PBEsol gives Ba$_3$SrFe$_2$O$_9$ [P-3m1] (remark: without LO-TO splitting) a maximum zone-center phonon frequency (no LO-TO splitting) of 750 cm^-1. OFR2 gives Zr$_2$CoNiSi$_2$ [C2/m] (under uniaxial strain of +0.75% in the [100] direction) an average DOS within approximately ±0.2 eV of the Fermi level of 0.597 states/eV per atom. r2SCAN+D3(BJ) predicts that Ta2HfS2Se4 [P3m1] (at 2 GPa) has a computed energy band gap of 0.0 eV. PET-OMAD-S+D3(BJ) (machine-learned potential) predicts that CdZnSSe [P6$_3$mc] (+2% isotropic strain within the (10-10) plane) has a V/N of 23 Å³ per atom. SevenNet-0 (machine-learned potential) predicts that InSeO3H [P-1, no. 2] has a V/N of 15 Å³ per atom. PBEsol gives SnV$_2$O$_6$ [C2/c] (constrained to the SnNb$_2$O$_6$ lattice) a strong-absorption edge at α = 10 × 10⁴ cm⁻¹ of 1.411 eV, a reflectance at 589 nm of 28.33 %, a real refractive index (589 nm) of 3.107, an optical extinction coefficient at a wavelength of 589 nm of 0.689, a real refractive index (193 nm) of 1.868 and an optical extinction coefficient at a wavelength of 193 nm of 1.768. PBEsol predicts that BaBi$_2$S$_6$ [P-31m] (remark: doubtful: the gap is so narrow that the bands may be inverted) has a directional harmonic mean hole mass ⟨1/m$_h$*⟩⁻¹ of 2.334 mₑ. PBEsol predicts that Sc$_6$SnGeTe$_4$ [C2/m] has a formation energy per atom of -1.1 eV per atom. PET-OMat-S (machine-learned potential) gives VCrFe$_4$Pt$_{18}$ [I4/mmm] (-2.4% isotropic strain within the (001) plane) (remark: not the ground state) a strain energy E$_s$ of 14.32 meV/atom and a mean in-plane normal stress in the tension-positive convention of -7.197 GPa. r2SCAN predicts that Sc5Bi4Se [I4/m] has an average DOS within approximately ±0.2 eV of the Fermi level of 0.312 states/eV per atom. rev-vdW-DF2 gives PtSCl$_2$ [P-1] (-1.2% isotropic strain within the (100) plane) a V/N of 22 Å³ per atom. r2SCAN predicts that Rh$_5$Co [P-3m1] (remark: doubtful) has a formation energy per atom of 0.0 eV per atom.